Within TPSS, AuKC2 (110) in P4/mmm, #123 (d_slab = 14.9 Å) is found to have a calculated VBM–CBM gap of 2.04 eV.
Within r²SCAN, Al3Gd2LaF18 in Immm, #71 is found to have a calculated VBM–CBM gap of 6.41 eV.